DFT results

1. Co1 In6 (space group #123), Ge substituting for In (site 2 of 3), 1 in 24: PBEsol density of states within about 0.4 eV of the Fermi energy 0.611 states/eV per atom
2. H6 K2 Mn1 (space group #225): PBEsol lowest q = 0 optical phonon frequency ν<sub>opt</sub> (minus sign if imaginary) 112.5 cm^-1